| Formula | Case | Method | Remark | Surface stress f along the 2.90 Å cell axis (f > 0 for tension) [N/m] | τ_⊥ (surface stress normal to the 2.90 Å cell edge, tension positive) [N/m] | Magnitude of the shear component of the surface stress along the 2.90 Å axis [N/m] |
|---|---|---|---|---|---|---|
| a free-standing (100) film of 6 cation layers cut from θ (C2/m) Al2O3 | indexed on a 11.8 × 2.9 × 5.6 Å cell, bare | r2SCAN+rVV10 | not checked against measurements | 4.02 | 2.00 | 0.00 |